Calculated properties

Within r2SCAN+D3(BJ), In3Ga3SeS2Te3 in P1 is found to have a mean distance from S to its 3 nearest neighbours of 2.496 Å.
Within DFT-PBEsol, tetragonal NbFePt₂ in P4/mmm is found to have a net moment of 0.23 μB/atom.
monoclinic Mg₂CdZnTe₄ in Cm was studied in DFT-r2SCAN (remark: without LO-TO splitting), where its top optical phonon equals 266 cm-1.
rhombohedral In₄AlAs₃Sb₂ in R3m (-1.5% biaxial strain in the (0001) plane) was studied in DFT-HSE06, where its volume equals 29.2 Å³/atom.
tetragonal Fr₂MoOBr₅ in I4mm (on the lattice of Fr2MoOCl5) was studied in DFT-r2SCAN, where its lowest optical phonon at the zone centre (negative if imaginary) equals 18.34 cm⁻¹.
Within B1WC, trigonal Li₂H₆PtO₆ in P-3 (-0.75% biaxial strain in the (0001) plane) is found to have a calculated smallest direct gap of 4.409 eV.
Within DFT-PBEsol, tetragonal MoSn₂ in I4/mcm is found to have a calculated band gap of 0.00 eV.
trigonal Hf₂Ta₃MoC₆ in P-3m1 was studied in MS1, where its density of states within about 0.4 eV of the Fermi level equals 0.316 states/eV per atom.
hexagonal Ni₂GaZn in P6₃/mmc was studied in DFT-PBEsol, where its density of states within about 0.2 eV of the Fermi level equals 0.538 states/eV per atom, its shear modulus (Hill average) equals 56.01 GPa, its Young's modulus (Hill average) equals 149.4 GPa, its elastic constant C11 equals 256.7 GPa, its elastic constant C12 equals 123.5 GPa and its elastic constant C13 equals 80.23 GPa.
tetragonal TiZrCrRu in P4mm was studied in MACE-MPA-0 (machine-learned potential), where its shear modulus (Hill average) equals 55.00 GPa, its Young's modulus (Hill average) equals 146.3 GPa, its elastic constant C11 equals 261.2 GPa, its elastic constant C12 equals 71.24 GPa, its elastic constant C13 equals 86.70 GPa and its elastic constant C33 equals 277.1 GPa.
SbNO in Cc (+1% biaxial strain in the (001) plane, other dimensions held) was studied in DD-r2SCANH, where its calculated band gap equals 3.70 eV.
LaTaN2O in Pmc21 was studied in MACE-MPA-0 (machine-learned potential), where its volume equals 13.6 Å³/atom.